- Ga-site vacancy close to the interface of Si3N4 on the polar Al0.25Ga0.75N faces, Al0.25Ga0.75N side of interface 1 (metal face (0001), against Si3N4), 5.8 Å deep, coordinated by 4 N: HSE (remark: one site in one model; the defect moves or rebonds away from this site; this method missed its lab check) spacing of the (q/q−1) and (q+1/q) charge transition levels, U_eff = ε(q/q−1) − ε(q+1/q), at q = +3 0.98 eV
- As_Ga defect near the HfO2-on-GaAs(110) interface, interface 2 (lower GaAs (110) vs HfO2), 4.9 Å into GaAs, site with 4 As bonds: HISS (remark: one site in one model; the same calculation in HSE06 missed its lab check) spacing of the (q/q−1) and (q+1/q) charge transition levels, U_eff = ε(q/q−1) − ε(q+1/q), at q = +1 0.40 eV, spacing of the (q/q−1) and (q+1/q) charge transition levels, U_eff = ε(q/q−1) − ε(q+1/q), at q = 0 0.94 eV, spacing of the (q/q−1) and (q+1/q) charge transition levels, U_eff = ε(q/q−1) − ε(q+1/q), at q = -1 -0.65 eV
- N on Si's site near the interface of pseudomorphic Si0.75Ge0.25 on Si(001), at a depth of 7.9 Å in the Si0.75Ge0.25 from interface 1, with 1 Ge + 3 Si as nearest neighbors: TASK (remark: one site in one model; the same calculation in HSE06 missed its lab check) spacing of the (q/q−1) and (q+1/q) charge transition levels, U_eff = ε(q/q−1) − ε(q+1/q), at q = 0 0.65 eV
- interstitial H defect in the near-interface region of an amorphous SiO2/monolayer MoS2 stack, at a depth of 0.4 Å inside the single-layer MoS2 measured from interface 1, with 1 O bond(s) in the +1 charge state and 1 S bond(s) in the -1 charge state: HISS (remark: one site in one model; includes a wider rearrangement of the stack; its depth differs with its charge; the same calculation in HSE06 missed its lab check) spacing of the (q/q−1) and (q+1/q) charge transition levels, U_eff = ε(q/q−1) − ε(q+1/q), at q = 0 0.15 eV
- Ga vacancy near the pseudomorphic Al0.5Ga0.5N/GaN(0001) interface, depth 1.6 Å in GaN, interface 2 = N-polar (000-1) GaN meeting Al0.5Ga0.5N, 4 N nearest neighbours: HISS (remark: one site in one model; the same calculation in HSE06 missed its lab check) spacing of the (q/q−1) and (q+1/q) charge transition levels, U_eff = ε(q/q−1) − ε(q+1/q), at q = -1 0.47 eV, spacing of the (q/q−1) and (q+1/q) charge transition levels, U_eff = ε(q/q−1) − ε(q+1/q), at q = -2 0.49 eV
- V_Si near the Si3N4/Si(001) interface, 3.8 Å on the Si side of interface 1, site bonded to 4 Si atoms: HSE (remark: one site in one model; the defect moves or rebonds away from this site; includes a wider rearrangement of the stack; the carrier is trapped on other atoms nearby; not converged with the cell's size; this method missed its lab check) spacing of the (q/q−1) and (q+1/q) charge transition levels, U_eff = ε(q/q−1) − ε(q+1/q), at q = +1 -0.12 eV
- Al vacancy near the heterointerface of Al0.25Ga0.75N grown pseudomorphically on GaN(0001), 1.6 Å from interface 1 toward the Al0.25Ga0.75N interior, Ga-face ((0001)) GaN abutting Al0.25Ga0.75N, 4 N neighbour shell: HSE (remark: one site in one model; a broken-symmetry spin state; this method missed its lab check) spacing of the (q/q−1) and (q+1/q) charge transition levels, U_eff = ε(q/q−1) − ε(q+1/q), at q = 0 0.71 eV
- Ga substituting for Si near the a-SiO2/a-InGaZnO4 interface, at a depth of 5.7 Å in amorphous SiO2 from interface 2, 4-fold coordinated by O: HISS (remark: one site in one model; involves a charge at which the stack's own anions bond to each other; the same calculation in HSE06 missed its lab check) spacing of the (q/q−1) and (q+1/q) charge transition levels, U_eff = ε(q/q−1) − ε(q+1/q), at q = 0 -0.77 eV